First-principles data

Calculations on a neutral tellurium-on-indium antisite defect (site 4 of 4) in triclinic In4Ga4Se7Te (P1, triclinic) (32-atom cell, from the pure elements) with r2SCAN+D3(BJ) yield a defect formation energy of 2.52 eV.
Calculations on a neutral Kr interstitial in GaAlAs2 (P1) (24-atom cell, from the pure elements) with DFT (PBEsol) yield a defect formation energy of 5.05 eV.